Calculated properties

Calculations on Mn3Se4 [C2/m] with DFT-r2SCAN yield a magnetic moment per atom of 1.86 μB/atom.